Pb5Se4Te (space group R-3m), -1% biaxial strain in the (0001) plane | GFN1-xTB (tight binding) | energy relative to the unstrained cell 1.397 meV/atom | mean in-plane stress, positive in tension -0.851 GPa
zirconium germanate (ZrGeO4) (space group I41/amd), +0.5% biaxial strain in the (001) plane | optPBE-vdW | energy relative to the unstrained cell 0.481 meV/atom | mean in-plane stress, positive in tension 1.567 GPa
Cd2Zn2S3Te (space group R3m), -3% biaxial strain in the (0001) plane | LDA | energy relative to the unstrained cell 15.04 meV/atom | mean in-plane stress, positive in tension -3.561 GPa
InCl (space group Cmcm), +1.5% biaxial strain in the (001) plane, other dimensions held | LDA | energy relative to the unstrained cell 0.757 meV/atom | mean in-plane stress, positive in tension 0.807 GPa
rhombohedral aluminum carbide, -3% biaxial strain in the (10-10) plane, other dimensions held | r2SCAN | energy relative to the unstrained cell 29.42 meV/atom | mean in-plane stress, positive in tension -14.62 GPa
SrCu2O2 (space group I41/amd), +2% uniaxial strain along [001], other dimensions held | PET-OMAD-S (machine-learned potential) | energy relative to the unstrained cell 3.291 meV/atom | uniaxial stress, positive in tension 3.588 GPa
Ag2In (space group Cmcm), +1.5% biaxial strain in the (001) plane | r2SCAN (remark: doubtful) | energy relative to the unstrained cell 3.023 meV/atom
InAlBP3 (space group Cm), +1.2% uniaxial strain along [010] | PBEsol+D3 | energy relative to the unstrained cell 1.143 meV/atom | uniaxial stress, positive in tension 1.627 GPa
ZnIn4N4S (space group R3m), -1% biaxial strain in the (0001) plane | PET-OMAD-S (machine-learned potential) | energy relative to the unstrained cell 2.424 meV/atom | mean in-plane stress, positive in tension -2.427 GPa
C40 CrSi2 (space group P6222), -1.2% uniaxial strain along [0001] | PET-OMAD-S+D3(BJ) (machine-learned potential) | energy relative to the unstrained cell 1.893 meV/atom | uniaxial stress, positive in tension -4.504 GPa
Zn5SSe4 (space group R3m), -2.4% biaxial strain in the (11-20) plane | Stillinger-Weber (force field) | energy relative to the unstrained cell 9.752 meV/atom | mean in-plane stress, positive in tension -3.049 GPa
InGaZnO4 (space group R3m), +1% biaxial strain in the (10-10) plane | r2SCAN | energy relative to the unstrained cell 1.705 meV/atom | mean in-plane stress, positive in tension 2.443 GPa
NiSi2P3 (space group Imm2), +3% uniaxial strain along [100], other dimensions held | r2SCAN (remark: doubtful) | energy relative to the unstrained cell 9.050 meV/atom
AlB3N4 (space group Cm), +0.8% uniaxial strain along [100] | r2SCAN+rVV10 | energy relative to the unstrained cell 0.252 meV/atom | uniaxial stress, positive in tension 1.646 GPa
SrPb3S4 (space group R-3m), +0.5% uniaxial strain along [1-100] | Hartree-Fock+SOC | energy relative to the unstrained cell 0.157 meV/atom | uniaxial stress, positive in tension 0.348 GPa
LaCoH6 (space group R-3m), -0.5% biaxial strain in the (0001) plane | LDA | energy relative to the unstrained cell 0.225 meV/atom | mean in-plane stress, positive in tension -0.928 GPa